{"compound": "Al4InNAs4", "space_group": "Imm2, no. 44", "system": "using the GaAl4NAs4 cell parameters", "method": "r2SCAN", "calculated band gap [eV]": 0.8}
{"compound": "BaSbO3", "space_group": "C2/m, no. 12", "method": "SevenNet-l3i5 (machine-learned potential)", "formation energy [eV/atom]": -2.0}
{"compound": "Mg4Sb2N", "space_group": "I4/mmm, no. 139", "method": "TM", "density of states within about 0.2 eV of the Fermi level [states/eV per atom]": 0.399}
{"compound": "C26H26S2", "space_group": "P-1", "system": "at 3 GPa", "method": "rVV10", "remark": "doubtful: the cell isn't fully relaxed", "hole mass (harmonic mean over directions) [m_e]": 1.225}